Calculated properties

compound	symmetry	theory	energy of formation [eV/atom]	observed
C1 Cl2 Nb2	R3̄m	r2SCAN+rVV10	-1.16	-
Ba1 P4 Rh6	P6̄m2	r2SCAN	-0.77	-
Ba1 Li2 P2	I4/mmm	r2SCAN+rVV10	-1.01	-
Mn1 S1	P6₃/mmc	r2SCAN+rVV10	-1.11	Mn1 S1 (alabandite, Fm-3m): formation enthalpy -49 kcal/mol, or -1.06 eV/atom (298 K)